Computed values

Formula & Symmetry & Functional & Electronic part of the relative permittivity at the r²SCAN level \\
\hline
tetragonal LaVO$_{4}$ & I4$_{1}$/amd & DFT-r2SCAN & 3.91 \\
MgZnTeS & R3m & DFT-r2SCAN & 5.56 \\
La2Bi4O9 & C2 & DFT-r2SCAN & 5.50 \\
AcGaO$_{3}$ & Pm$\bar{3}$m & DFT-r2SCAN & 4.49 \\